Calculated properties

substitutional C on an O site with added H near the amorphous HfO₂/amorphous InGaZn₄O₇ interface, 0.2 Å into the a-HfO₂ from interface 1 by DFT (r2SCAN) (remark: one site in one model; the glass itself may hold the carrier; the passivant doesn't stay bonded at the defect; includes a wider rearrangement of the stack; an unsure charge correction; the same calculation in HSE06 missed its lab check) → transition level above valence band of amorphous InGaZn4O7 (+7/+5) 1.22 eV
F_i near the a-Al₂O₃/a-InGaZn₄O₇ interface, 7.0 Å deep in a-InGaZn₄O₇ from interface 1, coordination 1 In + 1 Zn (q = +1), 1 In + 1 Zn (q = -1) by hybrid DFT (HSE06) (remark: one site in one model; a metastable level; the glass itself may hold the carrier; this method missed its lab check) → transition level above valence band of amorphous InGaZn4O7 (0/-1) 0.89 eV, transition level below conduction band of amorphous InGaZn4O7 (0/-1) 1.58 eV, transition level above valence band of amorphous Al2O3 (0/-1) 0.55 eV, transition level below conduction band of amorphous Al2O3 (0/-1) 4.89 eV